CrMo3N4 (space group P-3m1), neutral O interstitial (O_{i}), 32-atom simulation cell, with respect to the elemental phases
functional: DFT-r2SCAN
remark: doubtful: it includes the strain energy of another functional's geometry
formation enthalpy: 0.7 eV

Cr4S3Se3 (space group R3), neutral Cr vacancy (site 3 of 4), 30-atom cell, from the pure elements
functional: DFT-r2SCAN
formation enthalpy: 4.2 eV

In2PAs (space group Pm), neutral As vacancy (site 2 of 3), 24-atom cell, from the pure elements
functional: PBE+D3(BJ)
remark: doubtful: it includes the strain energy of another functional's geometry
formation enthalpy: 2.1 eV

dyscrasite (Ag3Sb) (space group Pmm2), neutral Ag vacancy (V_{Ag}) (site 3 of 3), 32-atom supercell, Sb-rich conditions
functional: DFT-PBE
formation enthalpy: 0.4 eV

RuMo (space group P-6m2), neutral Mo antisite on the Ru site (Mo_{Ru}), 36-atom supercell, Mo-rich conditions
functional: DFT-PBE
formation enthalpy: 0.9 eV

MoVN2 (space group P-3m1), neutral N self-interstitial (N_{i}), 36-atom simulation cell, with respect to the elemental phases
functional: PET-OMAD-S (machine-learned potential)
formation enthalpy: 3.0 eV

AlGaIn2O6 (space group P-6m2), neutral Ga antisite on the In site (Ga_{In}), 30-atom simulation cell, with respect to the elemental phases
functional: DFT-PBE
remark: doubtful: it includes the strain energy of another functional's geometry
formation enthalpy: -0.6 eV

Zr4H7O (space group P-43m), neutral Zr vacancy (V_{Zr}), 24-atom simulation cell, with respect to the elemental phases
functional: DFT-PBE
formation enthalpy: 2.9 eV

ordered In0.5Al0.5P (space group P-4m2), neutral In antisite on the Al site (In_{Al}), 32-atom simulation cell, with respect to the elemental phases
functional: DFT-r2SCAN
formation enthalpy: 0.7 eV

delta-WN, neutral W vacancy (V_{W}), 36-atom supercell, N-rich conditions
functional: PET-MAD-S 1.6 (machine-learned potential)
formation enthalpy: -3.3 eV

ordered Al0.75Ga0.25P (space group P-43m), neutral P vacancy (V_{P}), 32-atom simulation cell, with respect to the elemental phases
functional: PBE+D4
remark: doubtful: it includes the strain energy of another functional's geometry
formation enthalpy: 4.3 eV

Bi2Te2Se, neutral Bi antisite on the Te site (Bi_{Te}) in a sheet, 35-atom simulation cell, with respect to the elemental phases
functional: TPSS
remark: doubtful: it includes the strain energy of another functional's geometry
formation enthalpy: 1.4 eV

Al5CuMoW (space group P4/mmm), neutral Al vacancy (V_{Al}) (next to 6 Al, 2 Cu, 2 Mo and 2 W), 32-atom simulation cell, with respect to the elemental phases
functional: DFT-PBE
formation enthalpy: 2.9 eV

Al2GaN3 (space group P6_3mc), neutral N vacancy (V_{N}) (next to 1 Al and 3 Ga), 48-atom simulation cell, with respect to the elemental phases
functional: AM05
remark: doubtful: it includes the strain energy of another functional's geometry
formation enthalpy: 4.1 eV

Mn2Pt3Ni3 (space group P4mm), neutral Ni-on-Pt antisite (next to 4 Mn, 4 Ni and 4 Pt), 32-atom cell, from the pure elements
functional: DFT-PBEsol
formation enthalpy: 0.4 eV

AlWNbC (space group P-6m2), neutral W vacancy (V_{W}), 32-atom simulation cell, with respect to the elemental phases
functional: PET-MAD-S 1.6 (machine-learned potential)
formation enthalpy: 1.5 eV